Simulation summary

[rev-vdW-DF2] SiO2(101) (α-cristobalite, 4.9 single silanols/nm²), band of the O-H stretch of hydrogen-bonded OH bonded to Si (one mode per cell) at the reacting site after the step Zn-O-H* + Hf(NMe2)4 → Zn-O-Hf(NMe2)3* + HNMe2 (earlier: ZnMe2 binds at O-H and loses Me as CH4, then H2O replaces the grafted group's Me with OH, releasing CH4), 1.6 nm² cell (remark: not checked against measurements; the product may have lower forms): absolute IR intensity A per cell (E-field perpendicular to the surface) = 840 km/mol
[r2SCAN+rVV10] NH2/NH-terminated β-Si3N4(0001) (6.0 NH2 nm⁻², 6.0 NH nm⁻²), band of the free N-H stretch of hydrogen-bonded NH2 bonded to Hf and Si (the higher in wavenumber of 2 such; one mode per cell) at the reacting site after the step N-HfCl(NH2)2* + NH3 → N-Hf(NH2)3* + HCl (earlier: HfCl4 binds at N-H and loses Cl as HCl, then NH3 replaces the grafted group's Cl with NH2, releasing HCl (twice)), 1.5 nm² cell (remark: not checked against measurements; the product may have lower forms): absolute IR intensity A per cell (E-field perpendicular to the surface) = 2.8 km/mol
[DFT-PBEsol] otherwise H-covered Si(110), band of the Si-Cl stretch of Cl bonded to Si (one mode per cell) at the reacting site after the step SnCl4(g) → SnCl3* + Cl* (at two bonded surface atoms (bare Si and bare Si)), 1.3 nm² cell (remark: not checked against measurements; the product may have lower forms; rough, from few k-points): infrared intensity per cell, sum of the two in-plane polarizations = 40 km/mol